First-principles data

With SCAN, we obtain for Rb2TaMnF6 in Fm-3m (remark: doubtful: a reported test of magnetic order or of stability may not show what is said of it) a magnetization M of 0.2 μ_B/atom.
Calculations on BaMn2Bi2 in I4/mmm (at 2 GPa) with PBEsol+SOC yield a magnetization M of 0.0 μ_B/atom.